First-principles data

Compound & Space group & Theory & Remark & Energy of mixing from Ca3NbO4 and Sr3NbO4 in the Pm-3m structure [meV/atom] \\
\hline
ordered Sr$_{2.5}$Ca$_{0.5}$NbO$_{4}$ & I4/mmm, #139 & DFT (PBE) & doubtful: it includes the strain energy of another functional's geometry & 11.61 \\